DFT results

| Formula | Case | Theory | Remark | Result |
|---|---|---|---|---|
| diamond (carbon) | substitutional Hf atom (HfC), charge +1, spin 1/2, about Cs symmetry, nucleus: C with 3 C at 1.46 to 1.53 Å and 1 Hf at 1.89 Å, with the most spin, mean of 2 alike | r²SCAN on HSE06 geometries | - | spin density integrated over the atom's Voronoi cell 0.229 electrons |
| otherwise clean Si(001)-2×1, with its top layer of Ge | reaction AsH* → As* + H* (decomposition of an adsorbed fragment; the group's H moves to a surface Ge atom that is two bonds from its site) bridging the two atoms of one dimer (Ge and Ge), 2.36 nm² cell | rev-vdW-DF2//r²SCAN+rVV10 | not checked against measurements; the path was followed in a higher electronic state | ΔEr 0.46 eV |